Task: estimate the r²SCAN+rVV10 with HSE06 band edges result for Pm-3m RbAu(110) on Pnma LaScO3(100).
Answer: VBO (film − the substrate) 2.89 eV and CBO (film − the substrate) -2.77 eV

Q: What does r²SCAN+rVV10 give for the cubic InSb (110)/zircon-type GdVO4 (100) interface?
A: The work per unit area to separate the interface into two free surfaces is 0.57 J m-2, the shortest nearest-neighbour distance across the interface is 2.34 angstrom and the interface dipole potential is 0.07 eV.

Task: estimate the r²SCAN+rVV10 result for P-4m2 CdZnTe2(112) [zincblende (110)] on I-42d AgAlTe2(110), fit 2 (remark: not checked against measurements).
Answer: VBO (film − the substrate) -0.01 eV and CBO (film − the substrate) -0.47 eV

Task: estimate the r²SCAN+rVV10 with HSE06 band edges result for a film of trigonal SrMg2Sb2 (0001) on tetragonal Ba2SnO4 (001).
Answer: VBO (film − the substrate) 3.38 eV and CBO (film − the substrate) 0.25 eV

Task: estimate the HSE06 with spin–orbit coupling result for the In0.625Ga0.375As0.0625P0.9375/AlAs heterojunction, (001) orientation, at the in-plane lattice constant of AlAs.
Answer: CBO (second layer − the first layer) 0.158 eV, VBO (first layer − the second layer) 0.171 eV, calculated band gap E_g of the first layer 1.663 eV and calculated band gap E_g of the second layer 1.992 eV

Q: What does HSE06 with spin–orbit coupling give for the AlAs/AlxGa1−xAs (x = 0.5625) heterojunction, (001) orientation, at the in-plane lattice constant of GaAs?
A: The CBO (second layer − the first layer) is 0.243 eV, the VBO (first layer − the second layer) is -0.258 eV, the calculated band gap E_g of the first layer is 1.971 eV and the calculated band gap E_g of the second layer is 1.956 eV.

Task: estimate the r²SCAN+rVV10 with HSE06 band edges result for WC-type ZrTe (10-11)/tetragonal LaOF (101) (remark: this method failed a lab check: a barrier's change between two metals on one substrate).
Answer: Schottky barrier to the conduction band 1.96 eV and Schottky barrier to the valence band 4.43 eV

Q: What does r²SCAN with hybrid band edges give for amorphous Ta0.6B0.4O2.1 on GaN (remark: a learned potential made the glass)?
A: The VBO (semiconductor − the insulator) is 1.626 eV.

Q: What does r²SCAN with HSE06 band edges give for TiTe/6H-SiC (000-1) (remark: this method failed its lab check)?
A: The Schottky barrier to the conduction band is 0.47 eV and the Schottky barrier to the valence band is 2.44 eV.

Q: What does r²SCAN+rVV10 give for the orthorhombic BaGeO3 (001)/cubic Ar (100) interface?
A: The work per unit area to separate the interface into two free surfaces is 0.12 J m-2, the shortest nearest-neighbour distance across the interface is 3.38 angstrom and the interface dipole potential is 0.13 eV.

Task: estimate the r²SCAN with HSE06 band edges result for crystalline Ta3YN4 on amorphous HfO2 with 2 O/nm² between them (remark: a learned potential made the glass; doubtful).
Answer: Schottky barrier to the valence band 4.181 eV

Task: estimate the DFT (r2SCAN) result for ScIr2/N-terminated diamond (111).
Answer: γ_int 4.84 J m-2